- PtCuF4 (Immm), +3% uniaxial strain along [100], other dimensions held: DFT (PBEsol) density of states within about 0.2 eV of the Fermi level 0.555 states/eV per atom, spin polarisation near the Fermi level -65.02 %, largest spin moment on one atom 0.431 μB, energy relative to the unstrained cell 3.321 meV/atom, uniaxial stress, positive in tension 2.541 GPa
- Y2Cu2Ge (Cmmm, orthorhombic): DFT (PBEsol) density of states within about 0.2 eV of the Fermi level 0.669 states/eV per atom
- Sc6PtTe2 (P-62m, hexagonal): WC density of states within about 0.2 eV of the Fermi level 1.261 states/eV per atom
- SrIr2Si2 (I4/mmm, tetragonal), +1.5% uniaxial strain along [100]: DFT (PBEsol) density of states within about 0.2 eV of the Fermi level 0.275 states/eV per atom, energy relative to the unstrained cell 2.824 meV/atom, uniaxial stress, positive in tension 3.489 GPa
- Ni2Al3 (I4/mmm), +2.4% uniaxial strain along [100], other dimensions held: DFT (PBEsol) density of states within about 0.2 eV of the Fermi level 0.272 states/eV per atom, energy relative to the unstrained cell 3.846 meV/atom, uniaxial stress, positive in tension 4.125 GPa
- FeNiSn (F-43m, cubic): DFT (PBEsol) density of states within about 0.2 eV of the Fermi level 1.723 states/eV per atom, mean Fermi velocity 1.748 10⁵ m/s, spin polarisation near the Fermi level -76.32 %, shear modulus (Hill average) 41.30 GPa, Young's modulus (Hill average) 111.9 GPa, elastic constant C11 182.0 GPa
- RhFe7 (Fm-3m, cubic): r²SCAN+rVV10 density of states within about 0.2 eV of the Fermi level 0.794 states/eV per atom, spin polarisation near the Fermi level -63.75 %, largest spin moment on one atom 3.005 μB
- In2CoNiSn2 (R3m, rhombohedral), +1.6% biaxial strain in the (11-20) plane: r2SCAN meta-GGA density of states within about 0.2 eV of the Fermi level 0.558 states/eV per atom, energy relative to the unstrained cell 4.705 meV/atom, mean in-plane stress, positive in tension 2.452 GPa
- TiMoS2Te2 (P-6m2, hexagonal): HSE06 hybrid DFT density of states within about 0.2 eV of the Fermi level 0.299 states/eV per atom
- SrMgZn2Ga2 (P-3m1, trigonal), on the lattice of SrMgAg2Ga2: HSE06 hybrid DFT density of states within about 0.2 eV of the Fermi level 0.310 states/eV per atom
- Zr2AuNiCu2In2 (P-4m2, tetragonal): BLYP density of states within about 0.2 eV of the Fermi level 0.241 states/eV per atom
- ZrNbVN3 (Imm2, orthorhombic), -2.4% biaxial strain in the (001) plane, other dimensions held: DFT (PBEsol) density of states within about 0.2 eV of the Fermi level 0.511 states/eV per atom, largest spin moment on one atom 0.019 μB, energy relative to the unstrained cell 25.80 meV/atom, mean in-plane stress, positive in tension -17.90 GPa
- BaRhIrSi2 (I-4m2, tetragonal): SCAN density of states within about 0.2 eV of the Fermi level 0.229 states/eV per atom
- La4RhAu2In (R-3m, rhombohedral), at 3 GPa: DFT (PBEsol) density of states within about 0.2 eV of the Fermi level 0.709 states/eV per atom
- Mg2RhAl3 (R-3m, rhombohedral), at 10 GPa: HSE06 hybrid DFT density of states within about 0.2 eV of the Fermi level 0.256 states/eV per atom
- NiAs-type scandium monotelluride (P6_3/mmc, hexagonal), -1.5% biaxial strain in the (10-10) plane: r2SCAN meta-GGA density of states within about 0.2 eV of the Fermi level 0.766 states/eV per atom, energy relative to the unstrained cell 4.592 meV/atom, mean in-plane stress, positive in tension -1.757 GPa